When a Be–P defect pair (BeIn–PIn) in zinc-blende InP (F-43m) (charge +1, atom: Be with 4 P at 2.19 to 2.49 Å, part of the defect) is calculated with HSE06 ΔSCF on r2SCAN geometries (remark: such values missed their lab check, which had only other elements; one k-point can split like atoms by about 0.3 eV), the core-level Be 1s binding-energy shift (relative to Be on In's site at charge -1) is 0.76 eV.
When a F–vacancy defect pair (FO–VBe) in wurtzite BeO (P63mc) (charge -1, atom: Be with 3 O at 1.60 to 1.63 Å and 1 F at 1.68 Å, 1.7 Å from the defect) is calculated with PBEsol ΔSCF on r2SCAN geometries (remark: such values missed their lab check, which had only other elements), the core-level Be 1s binding-energy shift (relative to the perfect crystal) is 0.25 eV.
When a Be–Li defect pair (Be(Ga)–Li(i)) in β-Ga2O3 (charge 0, on the Ga site with 4 O at 1.84 to 1.87 Å, atom: Be with 3 O at 1.55 to 1.59 Å and 1 Li at 2.27 Å, part of the defect) is calculated with HSE06 ΔSCF on r2SCAN geometries (remark: such values missed their lab check, which had only other elements), the core-level Be 1s binding-energy shift (relative to Be on Ga's site at charge -1) is 0.52 eV.
We ran PBEsol ΔSCF on r2SCAN geometries on As on N's site next to Be on Ga's site in wurtzite GaN (P63mc) (charge -1, atom: Be with 3 N at 1.78 Å and 1 As at 2.12 Å, part of the defect) (remark: such values missed their lab check, which had only other elements) and found that its core-level Be 1s binding-energy shift (relative to Be on Ga's site at charge -1) is -0.49 eV.